{"formula": "zinc blende Si0.5Ge0.5", "sg": "F-43m, No. 216", "case": "gallium incorporated on the silicon sublattice adjacent to boron incorporated on the silicon sublattice (Ga_{Si}–B_{Si}), an ordered alloy", "xc": "HSE06", "remark": "B_Si–Ga_Si(-2) can rearrange into a lower defect; B_Si(-1) can rearrange into a lower defect", "association energy (Fermi energy at the valence band edge, energy cost of separating the pair) [eV]": -0.27, "association energy (Fermi energy at mid-gap, energy cost of separating the pair) [eV]": -0.27, "association energy (Fermi energy at the conduction band edge, energy cost of separating the pair) [eV]": -0.27, "association energy (neutral pair from neutral constituents, energy cost of separating the pair) [eV]": -0.27}
{"formula": "Hf3TiN4", "sg": "R-3m", "xc": "r2SCAN", "N(EF) with SOC [per eV per atom]": 0.32, "cohesion energy calculated with SO coupling [eV atom⁻¹]": 7.11}
{"formula": "Pt6Si5(10-1)", "sg": "P21/m, No. 11", "case": "terminated by Pt (out of PtSi) over PtSi, Si (out of PtSi) and PtSi", "xc": "r2SCAN", "direction-averaged surface stress (tensile positive) [N/m]": 2.4}
{"formula": "A15 Ti3Ir(110)", "case": "terminated by half a plane of Ti over Ti and Ir", "xc": "r2SCAN", "electron work function [eV]": 3.34}
{"formula": "Sc4PSe2S(10-1)", "sg": "P2/m, No. 10", "case": "terminated by Sc2PSe over Sc", "xc": "r2SCAN", "electron work function [eV]": 3.26}
{"formula": "AgIr(SO4)2", "sg": "C2/m, No. 12", "case": "interstitial hydrogen atom (H_{i})", "xc": "r2SCAN with HSE06 band edges", "remark": "further charges may be stable", "(-/+) transition level above the valence band [eV]": 1.94, "(-/+) transition level below the conduction band [eV]": 1.68}
{"formula": "Zr3InN(010)", "sg": "Cmcm, No. 63", "case": "terminated by half a plane of In over 2 Zr", "xc": "r2SCAN", "electron work function [eV]": 3.95}
{"formula": "C14 TiMn2(0001)", "case": "terminated by half a plane of Mn over Ti", "xc": "r2SCAN", "direction-averaged surface stress (tensile positive) [N/m]": -1.1}
{"formula": "BaHf(PO4)2", "sg": "C2/m", "case": "(101) surface, ending in O over O and 2 O", "xc": "r2SCAN", "E_surf [J m-2]": 0.69}
{"formula": "ordered Cd0.5Zn0.5S", "sg": "Pmc21, No. 26", "case": "Cd–Zn antisite pair, charge: 0", "xc": "r2SCAN", "ΔE for site exchange of a nearby atom pair [eV]": 0.06}
{"formula": "BaCa(CO3)2", "sg": "P21/m", "case": "(001) surface, ending in O over C", "xc": "r2SCAN", "E_surf [J m-2]": 0.57}
{"formula": "Bi4Cu4S9", "sg": "Pnma", "case": "Br on S's site, site 4c at 0.03 0.25 0.88", "xc": "HSE06", "(-/+) transition level above the valence band [eV]": 1.44, "(-/+) transition level below the conduction band [eV]": 0.11}